First-principles data

HSE06 on r2SCAN+rVV10 geometries run on slab model of the monoclinic ZrO₂ (100) surface (P21/c, free-standing, 5 cation layers), bare (remark: not checked against measurements; the k-mesh can miss a band edge) finished: IE (higher-E_vac face) = 8.20 eV, ionisation potential referenced to the lower of the two faces' vacuum levels = 7.91 eV, electron affinity χ on the side with the higher vacuum level = 3.17 eV, electron affinity χ at the face with the lower vacuum level = 2.87 eV, calculated E_g (counting any surface states) = 5.0 eV
HSE06 on r2SCAN+rVV10 geometries run on Pca2_1 Hf₀.₅Zr₀.₅O₂ (010) slab in vacuum (5 cation layers), polar axis c, Hf and Zr in alternate planes, bare (remark: not checked against measurements; the k-mesh can miss a band edge) finished: IE (higher-E_vac face) = 8.18 eV, ionisation potential referenced to the lower of the two faces' vacuum levels = 7.87 eV, electron affinity χ on the side with the higher vacuum level = 3.17 eV, electron affinity χ at the face with the lower vacuum level = 2.87 eV, calculated E_g (counting any surface states) = 5.0 eV
HSE06 on r2SCAN+rVV10 geometries run on unsupported (110) slab of rutile TiO₂ (space group P42/mnm) containing 4 cation layers, 2×1 cell, with 1 NH3 taken up on each face per 38 Å² cell (remark: not checked against measurements; sensitive to the arrangement of H; the k-mesh can miss a band edge) finished: average ionization potential of the two surfaces = 6.54 eV, electron affinity referenced to the mean vacuum level of the two surfaces = 2.89 eV, calculated E_g (counting any surface states) = 3.6 eV
r2SCAN+rVV10 run on a free-standing (110) film of 3 cation layers cut from tetragonal (P42/nmc) HfO2, indexed on a 3.6 × 3.6 × 5.2 Å cell, bare (remark: not checked against measurements; the film left that phase as it relaxed, and what it became depends on the search; the k-mesh can miss a band edge) finished: average ionization potential of the two surfaces = 7.59 eV, electron affinity referenced to the mean vacuum level of the two surfaces = 3.00 eV, calculated E_g (counting any surface states) = 4.6 eV